Calculated properties

[DFT-r2SCAN] Co_i in amorphous Y2Si2O7, total charge +2, sample mean over the set of cells (remark: a learned potential made the glass): Bader charge of cobalt (Co) at the beginning of the diffusion hop = 1.31 e, initial-state total magnetic moment for migration = 3 μB, nearest-neighbour distance of Co in the initial state of migration = 1.95 angstrom, deformation energy of the glass, initial site of the hop = 3.03 eV